Simulation summary

Formula & Case & Method & Remark & Result \\
\hline
Ge(100)-(2×1) + 1 H per dimer atom + 3.1 O/nm² & A = 1.28 nm² per surface cell & HSE06//r²SCAN+rVV10 & a rebuilt layer, which a real surface needn't reach; r2SCAN+rVV10 missed its lab check on level shifts & shift of the vacuum level from the unmodified surface, relative to the potential deep in the slab 0.25 eV \\
amorphous Ga-Zn mixed oxide with a molar Ga-to-Zn ratio of 1:5 & O atom (bonded to 1 Ga and 2 Zn; 2.87 Å from the defect) at an O vacancy (charge +2; the missing O was bonded to 2 Ga and 1 Zn; nearest metals Ga at 2.1 Å, Zn at 2.6 Å, Zn at 3.0 Å, Ga at 3.3 Å and Zn at 3.4 Å) & r²SCAN & such values missed their lab check; a learned potential made the glass & nuclear quadrupole coupling constant C_Q of ¹⁷O 5.70 MHz; electric field gradient asymmetry parameter 0.61 \\